Calculated properties

a free-standing (01-11) film of 6 cation layers cut from hexagonal (P-3m1) La2O3 (orientation referred to a 3.9 Å × 3.9 Å × 6.1 Å cell, 2×1 periodic cell, after adsorption of 1 NH3 per 55 Å² on each face) was studied in r²SCAN+rVV10 (remark: not checked against measurements), where its mean bond length of surface oxygen with 5 cation neighbours equals 2.64 Å, its ⟨q_Bader⟩ of surface O_5c equals -1.41 e, its average bond length d_avg between surface OH and its 3 coordinating cations equals 2.59 Å and its average Bader charge on surface OH groups coordinated to 3 metal atoms equals -0.78 e.